Calculated properties

With HSE06, we obtain for titanium disulfide (space group C2/m) an average S-site bond length (first coordination sphere) of 2.381 Å. With rVV10, we obtain for C4 Mn1 N1 S5 (space group C2/c) an average S-site bond length (first coordination sphere) of 1.552 Å. Calculations on Ge2 S3 Sn1 (space group P2₁/m) with r2SCAN+rVV10 yield an average S-site bond length (first coordination sphere) of 2.553 Å. With PBEsol, we obtain for Cs2 Hg1 S2 (space group C2/m) an average S-site bond length (first coordination sphere) of 2.309 Å. Calculations on Cr7 S8 (space group C2/m) with PBEsol (remark: not the ground state) yield an average S-site bond length (first coordination sphere) of 2.372 Å. Calculations on Mo2 S8 Zr1 (space group C2/m) with r2SCAN+D3(BJ) yield an average S-site bond length (first coordination sphere) of 2.219 Å. Calculations on C₄H₁₀N₂S₄ (space group P2₁/c) with r2SCAN+D3(BJ) yield an average S-site bond length (first coordination sphere) of 1.697 Å. With HSE06+D3, we obtain for C₄H₇N₃S₂ (space group P2₁/c) an average S-site bond length (first coordination sphere) of 1.682 Å. With r2SCAN+rVV10, we obtain for S4 Sn1 W1 (space group Cm) (remark: doubtful: the result may have an error that comes from the set-up or the analysis) an average S-site bond length (first coordination sphere) of 2.494 Å. Calculations on Mg1 Pb2 S4 Zn1 (space group Pm) with HSE06 yield an average S-site bond length (first coordination sphere) of 2.523 Å.